{"formula": "VAu", "sg": "P4/nmm", "case": "at 16 GPa", "xc": "BEEF-vdW", "magnetic moment per atom [μ_B/atom]": 0.1}
{"formula": "W2NbMo5", "sg": "C2/m", "xc": "DFT-r2SCAN", "cell volume per atom [Å3/atom]": 16}
{"formula": "Ra2ZnSO6", "sg": "Fm-3m", "xc": "DFT-r2SCAN", "remark": "doubtful: two programs disagree under PBEsol; without LO-TO splitting", "top zone-centre optical mode [cm⁻¹]": 611}
{"formula": "ZrRhPtAu", "sg": "Pmmm", "xc": "SCAN+rVV10", "cell volume per atom [Å3/atom]": 16}